Computed values

r2SCAN meta-GGA run on NiAs-type MoN [No. 194], under uniaxial strain of +2.4% in the [0001] direction, other dimensions fixed finished: N(E) within ~0.2 eV of EF = 0.486 states/eV per atom, average Fermi velocity = 6.855 10⁵ m/s
DFT (PBE) run on SbGaSe₂Te, ultrathin sheet (remark: doubtful) finished: electron affinity χ = 4.19 eV
PET-OMat-S (machine-learned potential) run on Na₂V₃S₆Te [No. 189], applied [0001]–[1-100] shear of +3.38% finished: E_strain = 0.456 meV per atom, shear stress τ = 0.202 GPa
WC run on MgCd₃Sn₄O₈ [No. 156] finished: direction-averaged hole mass mh (harmonic mean) = 0.930 mₑ
DFT (PBE) run on AgCuAu₂Sn₂ [No. 71] finished: a-axis length = 4.028 Å, cell parameter along the b axis = 4.277 Å, cell length c = 13.85 Å, mass density = 11.18 g/cm3, average nearest-neighbor distance ⟨dNN⟩ = 2.777 Å, minimum first-shell distance around Sn = 2.790 Å
LDA (VWN) run on Cu₂AuAg [No. 25], (001) biaxial strain, ε = -1% finished: N(E) within ~0.2 eV of EF = 0.275 states/eV per atom, average Fermi velocity = 9.613 10⁵ m/s
r2SCAN meta-GGA run on Hf₃S₅Se, ultrathin sheet finished: frequency of the lowest Γ-point optical mode (negative values denote imaginary frequencies) = 55.23 cm⁻¹
DFT (PBE) run on LaSc2S4Br [P4/mmm], +1.5% shear strain between [001] and [100] finished: direction-averaged hole mass mh (harmonic mean) = 0.566 mₑ, E_strain = 0.143 meV per atom, shear stress τ = 0.102 GPa
DFT-LDA run on Ge₄SSe₂Te [No. 6], +0.75% [100] uniaxial strain finished: atomic volume = 22.5 Å³/atom
RPBE run on LaYRu₄Sb₄ [No. 12], -0.75% [001] uniaxial strain finished: N(E) within ~0.2 eV of EF = 0.470 states/eV per atom
DFT (PBE) run on Ho₂Fe₃Sb₄ [No. 139] finished: atomic volume = 21.0 Å³/atom
r2SCAN meta-GGA run on CsBiRe2O8 [P-3m1], +3% biaxial strain in the (0001) plane, other dimensions held finished: average nearest-neighbor distance ⟨dNN⟩ = 1.954 Å, minimum first-shell distance around O = 1.742 Å, maximum distance from O to its first-shell neighbors = 1.794 Å
HSE06 hybrid DFT run on BiSbTe₃, ultrathin sheet finished: calculated bandgap energy = 1.20 eV
r2SCAN meta-GGA run on InGa₂AsSb₂ [No. 119] finished: frequency of the lowest Γ-point optical mode (negative values denote imaginary frequencies) = 42.99 cm⁻¹
CHGNet 0.3.0 (machine-learned potential) run on Hf₃Si₃N₈ [No. 146] finished: atomic volume = 12.0 Å³/atom
DFT (PBEsol) run on Ni₃AgCu₂Sn₂ [No. 65], (100) biaxial strain, ε = +1.6% finished: N(E) within ~0.4 eV of EF = 0.529 states/eV per atom
r2SCAN+rVV10 run on CrF₂ [No. 14], (100) biaxial strain, ε = +2.4% finished: largest on-site spin moment = 3.109 μB, E_strain = 4.224 meV per atom, mean biaxial stress (tension positive) = 2.410 GPa; vs measured: unstrained CrF2 (distorted rutile, P21/c): ordered moment 4 μB (for Cr)
r2SCAN meta-GGA run on Zn₂SeTe [No. 3] finished: electron effective mass m* = 0.10 mₑ
DFT (PBEsol) run on GeSi₃O₈ [No. 5], external pressure of 12 GPa finished: maximum distance from Si to its first-shell neighbors = 1.625 Å, ΔV/V = -28.04 %
r2SCAN meta-GGA run on MnTi₂As₂O₁₀ [No. 14] finished: largest on-site spin moment = 4.530 μB
PBE0@PBE run on LuAlO₃ [No. 74] finished: calculated bandgap energy = 7.11 eV
DFT (PBEsol) run on chalcopyrite ZnSiAs₂ finished: calculated minimum direct energy gap = 1.031 eV; vs measured: smallest direct gap 2.13 eV (chalcopyrite, 300 K, A transition, pseudodirect material)
SevenNet-0 (machine-learned potential) run on InScO3 [C2/m] finished: frequency of the lowest Γ-point optical mode (negative values denote imaginary frequencies) = 47.40 cm⁻¹
PET-OMAD-S (machine-learned potential) run on Si5CGe4 [R3m], +3% uniaxial strain along [1-100] finished: atomic volume = 19.2 Å³/atom